DFT results

YHg (Pm-3m) by r2SCAN => bulk modulus 73 GPa